Crystal  Space group  Functional  Volume [Å³ per atom]
rhombohedral HfVO3  R-3  r2SCAN+U  11.8